With mTASK, we obtain for Pt2NiGa (P4/mmm) a near-Fermi-level density of states (DOS, window half-width ≈ 0.4 eV) of 0.733 states/eV per atom. With DFT (r2SCAN), we obtain for Y2CuAgSe4 (Pm) an incompressibility of 54 GPa. Calculations on a neutral Zn vacancy in Sr2ZnIn2 (C2/m) (30-atom cell) with r²SCAN+SOC yield a near-Fermi-level density of states (DOS, window half-width ≈ 0.4 eV) of 0.650 states/eV per atom. With DFT (LDA), we obtain for MgTi4InN2 (P-6m2) a near-Fermi-level density of states (DOS, window half-width ≈ 0.2 eV) of 0.593 states/eV per atom. With HISS+SOC, we obtain for the (100) surface of TaNb2C3 (P4/nmm) (6.3 Å film) a calculated energy gap of 0.0 eV. With DFT (PBEsol), we obtain for Ru substituting for Zn in ilmenite-type ZnSnO3 (R-3) (1 in 8) a net μ_spin per cell of 0.075 μ_B and a maximum local spin moment of 0.100 μ_B. Calculations on a Sn dopant on an In site in Nb2Ir2In (P4/mbm) (1 out of 6) with DFT (r2SCAN) yield a unit-cell edge length a of 7.713 Å, a lattice parameter c of 2.938 Å, a mean dopant–neighbour distance over the 14 closest atoms of 3.141 Å and a relative variation of the volume per atom of 0.105 %. Calculations on Hf6TiMnPd4 (I4mm) with AM05 (remark: not the ground state; doubtful: it includes the strain energy of another functional's geometry) yield an enthalpy of mixing ΔH_mix from the P4mm end members Hf3TiPd2 and Hf3MnPd2 of 32.79 meV/atom. With hybrid DFT (HSE06), we obtain for the (110) face of Ti4CO (I41md) (7.4 Å thick) a near-Fermi-level density of states (DOS, window half-width ≈ 0.2 eV) of 0.637 states/eV per atom. With DFT (PBEsol), we obtain for Fe3PtNi4 (P-1) a net spin moment of 1.4 μ_B/atom. With DFT (PBEsol), we obtain for the (010) face of Ge3SiC4 (Cm) (13.0 Å thick) a calculated energy gap of 0.0 eV. Calculations on the (110) face of thortveitite-type Sc2Ge2O7 (C2/m) (5.1 Å thick) with r²SCAN+D3(BJ)-ATM yield a conduction band minimum below the vacuum level of 3.0 eV. With hybrid DFT (HSE06), we obtain for the (11-20) surface of MgCd2ZnSe4 (P3m1) (6.3 Å film) a calculated energy gap of 2.9 eV. Calculations on the (110) face of Mg4ZrAg5 (P4/mmm) (8.9 Å thick) with GAM yield an E_vac − EF of 3.8 eV. Calculations on Pb2HgS2I2 (C2/m) with hybrid DFT (HSE06) yield a cell volume per atom of 34 Å3/atom. Calculations on a neutral Hf vacancy (site 2 of 3) in Hf5ZrC2N4 (P-3m1) (36-atom cell, from the pure elements) with WC (remark: doubtful: it includes the strain energy of another functional's geometry) yield a formation energy of 2.7 eV. Calculations on the (11-20) face of CaMg2S3 (P-3m1) (9.4 Å thick) with hybrid DFT (HSE06) yield an ionization potential of 5.3 eV. Calculations on a neutral Co-on-Pt antisite (5-fold site) in Ca2CoPt3Si4 (P-4m2) (30-atom cell) with SOGGA yield a near-Fermi-level density of states (DOS, window half-width ≈ 0.4 eV) of 0.528 states/eV per atom, a DOS spin polarization near EF of 3.16 % and a maximum local spin moment of 0.587 μ_B. With AM05, we obtain for a 2D sheet of NiCuS4 a near-Fermi-level density of states (DOS, window half-width ≈ 0.4 eV) of 0.420 states/eV per atom. Calculations on the (11-20) face of Hf2Ta2CN3 (P-3m1) (6.1 Å thick) with AM05 yield an E_vac − EF of 3.5 eV. With DFT (PBEsol), we obtain for a Mn dopant on a Cu site in auricupride (AuCu3) (1 out of 24) a ΔE_sub of 0.4 eV. With HSE12s, we obtain for Sc6ReO12 (R-3) (remark: doubtful) a calculated largest energy gap near the Fermi level of 1.870 eV. With PBE0, we obtain for a neutral O vacancy defect in KMnCO3F (P-6c2) (supercell size: 42 atoms) (remark: not the ground state) a calculated largest energy gap near the Fermi level of 4.717 eV, a calculated energy separation between the highest filled and lowest empty states of 4.717 eV, a net μ_spin per cell of 30 μ_B and a maximum local spin moment of 4.412 μ_B. With DFT (PBEsol), we obtain for RaSr2F6 (I4/mmm) a ΔHf of -3.9 eV atom⁻¹.